DFT results

1. interstitial H near the interface of amorphous Al2O3 on β-Ga2O3(-201), on the a-Al2O3 side, 1.1 Å from interface 2, bonds: 1 O at charge +1, 1 Ga at charge -1: HSE06 hybrid DFT (remark: one site in one model; shallow levels aren't counted) stable charge with the Fermi level at the VBM of β-Ga2O3 1 e, stable charge with the Fermi level at the CBM of β-Ga2O3 -1 e